{"compound": "W", "space_group": "#229", "system": "Ru randomly substituted for W, N_defects/N_sites = 6.0/100", "method": "DFT (PBEsol)", "electronic density of states at the Fermi energy, N(EF) [states/(eV atom)]": 0.64}
{"compound": "Si0.5Ge0.5(100) 2×1 with a single Cl bonded to each dimer atom", "system": "etch step (*Si)SiCl3 + Cl(g) → *Si• + SiCl4(g) (Cl• breaking the last Si-Si back bond; once the site has reacted with 2 Cl2), site with one Si initially bonded to three Cl (2.05, 2.06, 2.06 Å) and one Si (2.46 Å), cell area 1.22 nm²", "method": "transition-state theory on r²SCAN+rVV10", "remark": "this method missed its lab check on barriers; includes the strain of a crowded layer; one random arrangement of the alloy; semilocal DFT tends to lower or remove radicals' barriers; without the halogen atom's spin-orbit coupling", "log10 of the rate of passing over the activation barrier in s⁻¹ per available site, gas reactant at 1 Torr, 25 °C": 3.6, "log10 of the rate of passing over the activation barrier in s⁻¹ per available site, gas reactant at 1 Torr, 250 °C": 3.9, "log10 of the rate of passing over the activation barrier in s⁻¹ per available site, gas reactant at 1 Torr, 600 °C": 4.1}